Computed values

Ru₂Rh [#63]
functional: DFT (r2SCAN)
average atomic basin volume of ruthenium from Bader analysis: 13.4 Å³
average atomic basin volume of rhodium from Bader analysis: 13.9 Å³

Ba₂PtIn₃ [#8]
functional: DFT (r2SCAN)
average net Bader charge per Ba atom: 1.21 e
average net Bader charge per Pt atom: -1.41 e
average net Bader charge per In atom: -0.34 e